Crystal & Space group & System & Method & Remark & Result \\
\hline
NaRuO3 & P21/c & - & PBEsol & - & D$_{calc}$ 3.266 g cm⁻³; mean nearest-neighbour distance 1.881 Å; lattice parameter along the a axis 6.258 Å; lattice parameter b 5.513 Å; cell length c 11.22 Å; β (conventional cell) 115.4 deg \\
Pt$_{2}$CuZn & Pmmm & - & HSEsol & doubtful: it includes the strain energy of another functional's geometry & ΔE relative to I4/mmm 6.77 meV/atom \\
Hf$_{2}$CoAl$_{3}$ & Cmmm & at the lattice parameters of Ti$_{2}$CoAl$_{3}$ & SOGGA11 & - & electronic DOS in a window of about ±0.2 eV centered on the Fermi energy 0.802 states/eV per atom \\
TlNa$_{4}$Cl$_{5}$ & Immm & - & TASK & doubtful & hole eff. mass (directional harmonic avg.) 0.815 m_e \\